At the MACE-MPA-0 (machine-learned potential) level, MgHfNi₄ (F-43m) shows a frequency of the lowest Γ-point optical mode (negative values denote imaginary frequencies) of 107.6 cm⁻¹. At the r2SCAN level, half-Heusler TiPtGe (F-43m) (+3% biaxial strain in the (110) plane) shows a frequency of the lowest Γ-point optical mode (negative values denote imaginary frequencies) of 176.0 cm⁻¹, an average high-frequency dielectric constant of 18.36 and a directionally averaged long-wavelength refractive index of 4.285.